With HSE06//r2SCAN+rVV10, we obtain for the removal of one surface atom as SiHF2(g) on Si(111) with a full top-site H termination (one H per top Si atom) after adsorbing 1.7 HF per nm² (1.15 nm² cell) (remark: not checked against measurements; a rebuilt layer, which a real surface needn't reach; an upper bound) a ΔE_rem (minimum over sites found, any ligands supplied by the surface) of 2.95 eV.